Simulation summary

Formula	System	Method	Remark	Result
vapor-phase conversion of MoF6 and Zn(C2H5)2 into Mo(C2H5)F5 and Zn(C2H5)F by exchange of ligands	-	r2SCAN-D4//ωB97X-D3(BJ)	not checked against measurements	activation enthalpy at 298 K (from separated reactants, singlet path) 18.5 kJ/mol
gas-phase reaction Sn(iPr)(NMe2)3 → SnH(NMe2)3 + propene	-	CCSD(T)//PBE0-D3(BJ)	not checked against measurements	activation enthalpy at 298 K (one step) 302.5 kJ/mol
gas-phase reaction TiCl3(NEt2) → TiCl3(NHEt) + C2H4	-	ωB97M(2)//PBE0-D3(BJ)	not checked against measurements	activation enthalpy at 298 K (one step) 288.2 kJ/mol
gas-phase reaction W(NtBu)2(NMe2)2 + H2 → W(NtBu)2H(NMe2) + HNMe2	-	r2SCAN-D4//PBE0-D3(BJ)	not checked against measurements	activation enthalpy at 298 K (one step, from separated reactants) 121.2 kJ/mol
gas-phase reaction TiF4 + CH3OH → Ti(CH3O)F3 + HF	-	ωB97M-V//ωB97X-D3(BJ)	this method missed its lab check on activation energies; the saddle lies below the separated products	activation enthalpy at 298 K (from separated reactants, singlet path) 17.5 kJ/mol
the gas-phase reaction ScH3 + NH3 → ScH2(NH2) + H2	-	ωB97M-V//PBE0-D3(BJ) in PySCF	not checked against measurements; the reactants first form a complex; the barrier from the reactants' complex may be much higher	activation enthalpy at 298 K (one step, from separated reactants) -70.1 kJ/mol
the gas-phase reaction TeHEt → Te + C2H6	-	r2SCAN-D4//PBE0-D3(BJ)	not checked against measurements; the products need a change of spin	activation enthalpy at 298 K (one step) 154.3 kJ/mol
gas-phase reaction AsH2(NEt2) → AsH2(NHEt) + C2H4	-	ωB97M(2)//PBE0-D3(BJ)	not checked against measurements	activation enthalpy at 298 K (one step) 271.1 kJ/mol
gas-phase reaction SiH3(NMe2) → SiH(NMe2) + H2	-	CCSD(T)//PBE0-D3(BJ)	the same calculation in ωB97M-V missed its lab check	activation enthalpy at 298 K (one step) 256.2 kJ/mol
gas-phase reaction Hf(CH3O)3Cp + SiH3OH → Hf(OSiH3)(CH3O)2Cp + CH3OH	second reactant: a molecular model of a lone silanol, in its smallest model; surface modeled: silica	ωB97M-V//ωB97X-D3(BJ)	not checked against measurements; the saddle lies below the separated products	activation enthalpy at 298 K (from separated reactants, singlet path) -29.2 kJ/mol
gas-phase reaction ZrI4 + HF → ZrFI3 + HI	-	ωB97M(2)//PBE0-D3(BJ)	not checked against measurements; the barrier from the reactants' complex may be much higher	activation enthalpy at 298 K (one step, from separated reactants) 15.0 kJ/mol
gas-phase reaction SbEt3 + H2O → SbEt2(OH) + C2H6	-	ωB97M(2)//PBE0-D3(BJ)	not checked against measurements; the barrier from the reactants' complex may be much higher	activation enthalpy at 298 K (one step, from separated reactants) 189.3 kJ/mol
AlH(CH3)2 + SiHCl3 → AlH(SiCl3)(CH3) + CH4 (silylation, gas phase)	-	PBE0-D3(BJ)//ωB97X-D3(BJ)	not checked against measurements	activation enthalpy at 298 K (from separated reactants, singlet path) 93.4 kJ/mol
the gas-phase protolysis Si(CH3)4 + HCOOH → Si(CH3)3(OCHO) + CH4	-	ωB97M-V//ωB97X-D3(BJ)	this method missed its lab check on activation energies	activation enthalpy at 298 K (from separated reactants, singlet path) 165.4 kJ/mol
gas-phase reaction SiMe3(NHEt) → SiHMe3 + HN=CHMe	-	r2SCAN-D4//PBE0-D3(BJ)	not checked against measurements	activation enthalpy at 298 K (one step) 310.0 kJ/mol
the gas-phase silylation GaF3 + Si2H6 → Ga(SiH3)F2 + SiH3F	-	r2SCAN-D4//ωB97X-D3(BJ)	not checked against measurements	activation enthalpy at 298 K (from separated reactants, singlet path) 18.3 kJ/mol
gas-phase reaction Ir(MeCp)(CO)2 + H2 → IrH(CO)2 + MeCpH	-	PBE0-D3(BJ)	not checked against measurements; the saddle lies below the separated products; oxidative addition wasn't searched	activation enthalpy at 298 K (one step, from separated reactants) 142.8 kJ/mol; activation entropy at 298 K and 1 bar (one step, from separated reactants) -121 J/(mol K)
the gas-phase reaction BH2Br → BBr + H2	-	optB88-vdW//PBE0-D3(BJ)	the same calculation in ωB97M-V missed its lab check on main-group barriers	activation enthalpy at 298 K (one step) 356.5 kJ/mol
gas-phase reaction Si(NEt2)4 + H2S → Si(NEt2)3(SH) + HNEt2	-	PBE0-D3(BJ)	not checked against measurements; the barrier from the reactants' complex may be much higher	activation enthalpy at 298 K (one step, from separated reactants) 164.6 kJ/mol; activation entropy at 298 K and 1 bar (one step, from separated reactants) -179 J/(mol K)
the gas-phase reaction Ti(CH3CH(CH3)O)4 → TiH(CH3CH(CH3)O)3 + CH3C(CH3)O	-	r2SCAN-D4//PBE0-D3(BJ)	the same calculation in ωB97M-V missed its lab check on main-group barriers; the saddle lies below the separated products	activation enthalpy at 298 K (one step) 188.1 kJ/mol
vapor-phase conversion of TaF5 and SiCl4 into TaClF4 and SiCl3F by exchange of ligands	-	PBE0-D3(BJ)//ωB97X-D3(BJ)	not checked against measurements	activation enthalpy at 298 K (from separated reactants, singlet path) 56.4 kJ/mol
the gas-phase reaction SiH2I2 + HF → SiHFI2 + H2	-	ωB97M-V//PBE0-D3(BJ)	not checked against measurements; the barrier from the reactants' complex may be much higher	activation enthalpy at 298 K (one step, from separated reactants) 128.4 kJ/mol; Gibbs energy of activation at 298 K and 1 bar (one step, from separated reactants) 167 kJ/mol; Gibbs energy of activation at 500 K and 1 bar (one step, from separated reactants) 194 kJ/mol; Gibbs energy of activation at 700 K and 1 bar (one step, from separated reactants) 221 kJ/mol
the gas-phase reaction CH3N(CH3)CH2CHNCH3 → HN(CH3)2 + CH2CHNCH2	-	r2SCAN+rVV10//PBE0-D3(BJ)	the same calculation in ωB97M-V missed its lab check on main-group barriers	activation enthalpy at 298 K (one step) 275.8 kJ/mol
gas-phase protolysis Ru(EtCp)(dmpd) + N2H4 → Ru(NH2NH)(dmpd) + EtCpH	EtCpH: 1-ethylcyclopentadiene, dmpd: 2,4-dimethylpentadienyl	PW6B95-D3(BJ)//ωB97X-D3(BJ)	the same calculation in ωB97M-V missed its lab check on activation energies; the saddle lies below the separated products; part of the path wasn't followed, so the barrier may be higher	activation enthalpy at 298 K (from separated reactants, singlet path) 157.0 kJ/mol